Simulation summary

With DFT-r2SCAN, we obtain for Cr₂Ge₃O₉ [C2/c] a magnetization M of 0.0 Bohr magnetons per atom.